Crystal	Symmetry	Case	Method	Remark	Result
Mg-Pb compound Mg$_2$Pb	Fm$\bar{3}$m	-	PBEsol+SOC	-	D(E) averaged from about 0.4 eV below to about 0.4 eV above E$_F$ 0.168 states/eV per atom
MgAl2	I4/mmm	-	revTPSS	-	D(E) averaged from about 0.4 eV below to about 0.4 eV above E$_F$ 0.415 states/eV per atom
hafnium zirconium tantalum selenide HfZrTa$_2$Se$_8$	-	2D form	r2SCAN	doubtful	D(E) averaged from about 0.4 eV below to about 0.4 eV above E$_F$ 0.385 states/eV per atom
WMoGeSi$_3$	P4mm	Ga$_{\mathrm{Ge}}$ center, site fraction 1/4	PBE	-	D(E) averaged from about 0.4 eV below to about 0.4 eV above E$_F$ 0.197 states/eV per atom
titanium selenide TiSe	Pnma	Ti$_{\mathrm{Se}}^{0}$ center, 32-atom host supercell	PBEsol	-	D(E) averaged from about 0.4 eV below to about 0.4 eV above E$_F$ 0.749 states/eV per atom
Ta3AlC2	P63/mmc	O substituting for C, 1 in 16	PBE	-	D(E) averaged from about 0.4 eV below to about 0.4 eV above E$_F$ 0.239 states/eV per atom
Li-Co compound LiCo$_2$	P6$_3$/mmc	Pd$_{\mathrm{Co}}$ center (site 1 of 2), site fraction 1/24	PBEsol	-	D(E) averaged from about 0.4 eV below to about 0.4 eV above E$_F$ 0.999 states/eV per atom; spin polarisation of the electronic states near the Fermi level -54.75 %; total spin magnetic moment of the cell 34.13 μB; largest single-site spin moment (m$_{max}$) 1.642 μB
nickel palladium platinum silicide NiPd$_3$Pt$_2$Si$_3$	Amm2	-	r2SCAN	-	D(E) averaged from about 0.4 eV below to about 0.4 eV above E$_F$ 0.199 states/eV per atom; enthalpy of mixing ΔH$_{mix}$ from the Amm2 end members Pd$_4$Pt$_2$Si$_3$ and Ni$_4$Pt$_2$Si$_3$ -20.81 meV/atom